First-principles data

| Crystal | Symmetry | Theory | Result |
|---|---|---|---|
| orthorhombic Sn4Pt4La3 | Immm | r²SCAN | electrons per atom (filled shells, Sn 5s) 1.4; band centre from the Fermi level (filled shells, Sn 5s) -7.95 eV; electrons per atom (filled shells, Sn 5p) 2.6; band centre from the Fermi level (filled shells, Sn 5p) -3.47 eV |
| rhombohedral PuNp3K4S8 | R-3m | r²SCAN+rVV10 | magnetisation 0.46 T |